First-principles data

Calculations on Pt_Ti in anatase TiO2 (sublattice concentration 1/10) with vdW-DF3-opt2 yield a ΔE_sub of 9.0 eV.

Calculations on Ga_Ge in orthorhombic LaGe (space group Pnma) (Ga doping level: 6.25%) with DFT-PBEsol yield an electronic DOS in a window of about ±0.4 eV centered on the Fermi energy of 0.807 states/eV per atom.

Calculations on neutral Li_i in stannite-type Cu2MnGeSe4 (32-atom supercell, referenced to the pure elements) with DFT-r2SCAN yield a ΔEf of -0.6 eV.

Calculations on YWN3 (space group C2/m) with MS-PBEl (remark: doubtful: it includes the strain energy of another functional's geometry) yield a formation energy from the elements of -0.8 eV/atom.

Calculations on S_Se (next to 1 Al and 2 In) in tetragonal CuIn4AlSe8 (space group P-42m) (S doping level: 6.25%) with DD-r2SCANH yield a theoretical max. energy gap near EF of 1.440 eV and a theoretical energy gap between occupied and unoccupied states of 1.440 eV.

Calculations on neutral V_Ta (site 1 of 3) in orthorhombic Ta5Nb7 (space group Cmmm) (calculated in a cell of 24 atoms) with DFT-PBEsol yield an electronic DOS in a window of about ±0.4 eV centered on the Fermi energy of 1.313 states/eV per atom.

Calculations on the (110) surface of PbSn2SSe2 (space group I4/mmm) (14.8 Å film) with DFT-PBEsol (remark: doubtful: the gap is so narrow that the bands may be crossed or inverted) yield a theoretical lowest direct band-gap energy E_dir of 0.067 eV.

Calculations on orthorhombic Hf3Mo2Pd (space group Cmmm) with MACE-MPA-0 (machine-learned potential) yield a cell volume per atom of 18 A^3/atom.

Calculations on Al3N2P (space group Cmc21) with DFT-r2SCAN yield a G_Hill of 89.98 GPa, a modulus of elasticity (Hill average) of 226.8 GPa, a Hill-averaged Poisson ratio of 0.261, an empirically estimated Vickers hardness of 13.59 GPa, a longitudinal wave velocity of the polycrystalline aggregate of 9.647 km/s and a transverse wave speed cT in a polycrystalline solid of 5.489 km/s.

Calculations on Mo3Rh5 (space group Amm2) with r2SCAN+rVV10 yield an electronic DOS in a window of about ±0.4 eV centered on the Fermi energy of 0.747 states/eV per atom.

With DFT-PBEsol, we obtain for the (100) surface plane of tetragonal BaAuAl2Ge (space group I4mm) (film 11.1 angstroms in thickness) an electronic DOS in a window of about ±0.2 eV centered on the Fermi energy of 0.422 states/eV per atom.

With mBEEF, we obtain for As_S (next to 1 Mg and 3 Ti) in rhombohedral Mg2ScTi3S8 (space group R-3m) (sublattice concentration 1/16) (remark: doubtful: it includes the strain energy of another functional's geometry) a ΔE_sub of 1.6 eV.

Calculations on neutral V_Bi in monoclinic ScPb2BiO6 (space group P2_1/c) (calculated in a cell of 40 atoms) with DFT-HSE06 yield a theoretical max. energy gap near EF of 0.510 eV and a theoretical energy gap between occupied and unoccupied states of 0.000 eV.

Calculations on the (11-20) surface of wurtsalt ZnZrN2 (space group P3m1) (4.9 Å film) with DFT-HSE06 yield an ionization energy of 4.7 eV.

Calculations on tetragonal Ti2PdSi2 (space group P4/mbm) with DFT-PBEsol yield a B0 of 170 GPa.

Calculations on monoclinic ordered Mg0.25Hg0.25Zn0.5S (space group Cm) with DFT-r2SCAN yield a me* of 0.19 m_0.

Calculations on the (100) surface plane of monoclinic Nb3Ni5Sb5 (space group C2) (film 13.8 angstroms in thickness) with HISS+SOC (remark: doubtful: it includes the strain energy of another functional's geometry) yield a surface energy σ of 1.8 J m⁻².

With WC, we obtain for monoclinic NbWGe4 (space group C2/m) a theoretical E_gap of 0.0 eV.

With r2SCAN+D3(BJ)-ATM, we obtain for vanadium substituting for indium in 3R-AgInO2 (sublattice concentration 1/7) a total spin moment ms of the cell of 1.999 μ_B and a max. atomic spin moment ms of 1.624 μ_B.

With HSEsol, we obtain for the (110) surface plane of tetragonal Pd2Ag2Al (space group I4/mmm) (film 6.1 angstroms in thickness) a work function of 4.5 eV.

With DFT-HSE06, we obtain for hexagonal Nb5Si4 (space group P6_3/mcm) an electronic DOS in a window of about ±0.4 eV centered on the Fermi energy of 0.420 states/eV per atom.

With DFT-r2SCAN, we obtain for O_N (next to 2 Ga and 2 In) in monoclinic In3Ga2AlN6 (space group P2) (sublattice concentration 1/12) an a-axis lattice constant of 4.776 angstrom, a lattice constant b of 4.766 angstrom, a length of lattice vector c of 7.416 angstrom, an average bond length at the dopant site (4 nearest neighbors) of 2.123 angstrom and a ΔV/V (per-atom volumes) of 1.044 %.

With DFT-r2SCAN, we obtain for orthorhombic LaCuAs (space group Cmcm) an a-axis lattice constant of 4.150 angstrom, a lattice constant b of 7.193 angstrom, a length of lattice vector c of 8.626 angstrom, a theoretical density of 7.154 g/cm^3, an average nearest-neighbor distance of 2.672 angstrom and a mean separation ⟨d⟩ between arsenic and its 3 closest neighbors of 2.397 angstrom.

Calculations on a thin (010)-oriented layer of TlCdSb (around 10 Å in thickness) with DFT-PBEsol yield an EA of 3.9 eV.

With DFT-r2SCAN, we obtain for neutral Y_Al in tetragonal YZn2Al2 (space group I4/mmm) (calculated in a cell of 25 atoms) an avg. 1NN radial relaxation around the defect (+ outward, − inward) of 0.115 angstrom and a maximum host-atom displacement of 0.174 angstrom.

With DFT-HSE06, we obtain for a neutral Mg vacancy in MgGa2SnN4 (space group Pm) (32-atom cell, from the pure elements) a ΔEf of 6.9 eV.

Calculations on rhombohedral SnHgSe2 (space group R3m) with rev-vdW-DF2 yield a formation energy from the elements of -0.2 eV/atom.

With rVV10, we obtain for monoclinic ordered Hf0.2Zr0.8Se2 (space group C2/m) a theoretical E_gap of 0.2 eV.

With PET-OMAD-S (machine-learned potential), we obtain for the (101) surface of YGa6 (space group P4/nbm) (11.6 Å film) a surface energy σ of 0.9 J m⁻².

With DFT (LDA), we obtain for P substituting for Ge in GeSi6C (space group R3m) (1 in 4) an electronic DOS in a window of about ±0.4 eV centered on the Fermi energy of 0.130 states/eV per atom.

With WC, we obtain for the (010) surface plane of orthorhombic MgZn2S3 (space group Imm2) (film 5.8 angstroms in thickness) (remark: doubtful: it includes the strain energy of another functional's geometry) a surface energy σ of 0.5 J m⁻².

With optB86b-vdW, we obtain for Mg substituting for Si in CuSiO3 (space group Pmma) (12.5% Mg) (remark: not the ground state) a total spin moment ms of the cell of 6 μ_B and a max. atomic spin moment ms of 0.602 μ_B.